First-principles data

[PET-OMAD-S+D3(BJ) (machine-learned potential)] Bi2O2Se [I4/mmm], +2.25% shear strain between [001] and [100]: strain energy per atom = 0.680 meV atom⁻¹, shear component of the stress tensor = 0.554 GPa
[MACE-MPA-0 (machine-learned potential)] 27H-SiC, +0.5% biaxial strain in the (0001) plane: strain energy per atom = 0.940 meV atom⁻¹, half-trace of the in-plane stress tensor (compression negative) = 2.832 GPa
[GFN1-xTB (tight binding)] NiAs-type AlAs [P63/mmc], -2% uniaxial strain along [0001] (remark: doubtful: it relaxed to a cell whose proportions differ from the given one's by over 8%): strain energy per atom = 2.446 meV atom⁻¹, applied uniaxial stress (σ > 0 for tension) = -3.016 GPa
[PET-MAD-S 1.6 (machine-learned potential)] Na1 Sb1 Sr1 [P63/mmc, #194], +1% uniaxial strain along [1-100]: strain energy per atom = 0.104 meV atom⁻¹, applied uniaxial stress (σ > 0 for tension) = 0.062 GPa
[EAM (force field)] Ag4 Co1 Cu3 [P3m1, #156], +1.5% biaxial strain in the (10-10) plane, other dimensions held: strain energy per atom = 5.207 meV atom⁻¹, half-trace of the in-plane stress tensor (compression negative) = 3.641 GPa
[r²SCAN] gamma-PbGe4O9, +3.6% uniaxial strain along [100], other dimensions held: strain energy per atom = 7.883 meV atom⁻¹, applied uniaxial stress (σ > 0 for tension) = 5.804 GPa
[GGA-PBEsol] As1 S3 Tl3 [R3m, #160], +1.6% biaxial strain in the (0001) plane: strain energy per atom = 1.141 meV atom⁻¹, half-trace of the in-plane stress tensor (compression negative) = 0.445 GPa
[SevenNet-l3i5 (machine-learned potential)] YNi4B [P6/mmm], +1% biaxial strain in the (0001) plane, other dimensions held: strain energy per atom = 2.703 meV atom⁻¹, half-trace of the in-plane stress tensor (compression negative) = 3.404 GPa
[PET-OMat-S (machine-learned potential)] Se3 Sn4 Te1 [Cmmm, #65], -2.4% biaxial strain in the (010) plane: strain energy per atom = 13.38 meV atom⁻¹, half-trace of the in-plane stress tensor (compression negative) = -3.327 GPa
[GGA-PBEsol] Ba2 La1 O6 Ta1 [P21/c, #14], +2.25% shear strain between [001] and [010]: strain energy per atom = 0.948 meV atom⁻¹, shear component of the stress tensor = 0.850 GPa
[non-SCC DFTB (tight binding)] O2 Si1 [P212121, #19], +1% biaxial strain in the (010) plane: strain energy per atom = 0.366 meV atom⁻¹, half-trace of the in-plane stress tensor (compression negative) = 0.440 GPa
[PET-OMAD-S (machine-learned potential)] La4RhAg2In [R-3m], +2% biaxial strain in the (0001) plane: strain energy per atom = 6.526 meV atom⁻¹, half-trace of the in-plane stress tensor (compression negative) = 1.962 GPa
[PET-MAD-S 1.6 (machine-learned potential)] wolframite InNbO4, +1% biaxial strain in the (001) plane: strain energy per atom = 1.985 meV atom⁻¹, half-trace of the in-plane stress tensor (compression negative) = 2.605 GPa
[GGA-PBEsol] As1 Ga3 In2 P4 [Cm, #8], +2% uniaxial strain along [100]: strain energy per atom = 3.334 meV atom⁻¹, applied uniaxial stress (σ > 0 for tension) = 2.424 GPa
[GGA-PBEsol] SrPtF6 [Fm-3m], +4.5% biaxial strain in the (001) plane, other dimensions held: strain energy per atom = 27.75 meV atom⁻¹, half-trace of the in-plane stress tensor (compression negative) = 4.308 GPa
[rev-vdW-DF2] HfTe5 [Cmcm], -4.5% uniaxial strain along [100]: strain energy per atom = 15.29 meV atom⁻¹, applied uniaxial stress (σ > 0 for tension) = -3.386 GPa
[rev-vdW-DF2] S7 Sn3 Te1 Ti1 [P3m1, #156], +2.4% uniaxial strain along [11-20]: strain energy per atom = 3.246 meV atom⁻¹, applied uniaxial stress (σ > 0 for tension) = 1.888 GPa
[r²SCAN] Bi2 O6 Te1 [Cmce, #64], +1% uniaxial strain along [010]: strain energy per atom = 0.304 meV atom⁻¹, applied uniaxial stress (σ > 0 for tension) = 1.125 GPa
[PET-OMAD-S+D3(BJ) (machine-learned potential)] C16H24Cl2N2O4 [P-1], -1% biaxial strain in the (001) plane: strain energy per atom = 0.091 meV atom⁻¹, half-trace of the in-plane stress tensor (compression negative) = -0.146 GPa
[HSE06] MnCo2Ge [Fm-3m], +3% biaxial strain in the (001) plane, other dimensions held (remark: doubtful): strain energy per atom = 2.468 meV atom⁻¹, half-trace of the in-plane stress tensor (compression negative) = 2.730 GPa
[SevenNet-0 (machine-learned potential)] In2GaAs3 [C2/m], +2% biaxial strain in the (001) plane (remark: doubtful: this method may have relaxed the cell to another structure than the given one): strain energy per atom = 3.937 meV atom⁻¹, half-trace of the in-plane stress tensor (compression negative) = 1.316 GPa
[r²SCAN] InAl5As5Sb [Cm], +1.6% uniaxial strain along [010]: strain energy per atom = 1.991 meV atom⁻¹, applied uniaxial stress (σ > 0 for tension) = 1.606 GPa
[SevenNet-l3i5 (machine-learned potential)] K2 O6 Ta1 Zr1 [Fm-3m, #225], +0.75% biaxial strain in the (001) plane: strain energy per atom = 1.689 meV atom⁻¹, half-trace of the in-plane stress tensor (compression negative) = 2.514 GPa
[GGA-PBEsol] wurtzite InAs, +3% uniaxial strain along [0001], other dimensions held: strain energy per atom = 7.675 meV atom⁻¹, applied uniaxial stress (σ > 0 for tension) = 3.118 GPa